PET-OMat-S (machine-learned potential) predicts that MnCo₇ [P4/mmm, no. 123] has an elastic stiffness c44 of 119.0 GPa.

MACE-MPA-0 (machine-learned potential) gives HfNiGe [P4/nmm, no. 129] an elastic stiffness c44 of 72.03 GPa, a Poisson's ratio (Voigt–Reuss–Hill average) of 0.299, a polycrystalline longitudinal elastic wave velocity v_l of 4.703 km s⁻¹, a shear sound speed (polycrystalline) of 2.517 km s⁻¹ and a θ_D from elastic constants of 333.6 K.

revPBE gives Mo [Im-3m] an elastic stiffness c44 of 100.5 GPa. Experiment gives Mo (Im-3m) a C44 of 110 GPa (bcc).

MACE-MPA-0 (machine-learned potential) predicts that TiZrMo4N6 [P3m1] has an elastic stiffness c44 of 147.4 GPa.

PET-OMAD-S+D3(BJ) (machine-learned potential) predicts that ordered In₀.₅Ga₀.₅Te [P6̄m2, no. 187] has an elastic stiffness c44 of 8.32 GPa and a Poisson's ratio (Voigt–Reuss–Hill average) of 0.311.

EAM (force field) gives Fe₂CoAu [P4/mmm, no. 123] (remark: doubtful: the cell is unstable against strain in DFT) an elastic stiffness c44 of 101.3 GPa, a Poisson's ratio (Voigt–Reuss–Hill average) of 0.350, a polycrystalline longitudinal elastic wave velocity v_l of 4.636 km s⁻¹, a shear sound speed (polycrystalline) of 2.229 km s⁻¹ and a θ_D from elastic constants of 321.9 K.

DFT (PBEsol) gives rutile hafnium(IV) oxide [P4₂/mnm, no. 136] an elastic stiffness c44 of 106.1 GPa and a Poisson's ratio (Voigt–Reuss–Hill average) of 0.298. In the lab, HfO2 (phase not stated) shows a Poisson's ratio of 0.25 (bulk value).

MACE-MPA-0 (machine-learned potential) gives La₂CoSiO₆ [P4/mmm, no. 123] an elastic stiffness c44 of 55.91 GPa, a Poisson's ratio (Voigt–Reuss–Hill average) of 0.313, a polycrystalline longitudinal elastic wave velocity v_l of 6.170 km s⁻¹, a shear sound speed (polycrystalline) of 3.216 km s⁻¹ and a θ_D from elastic constants of 475.6 K.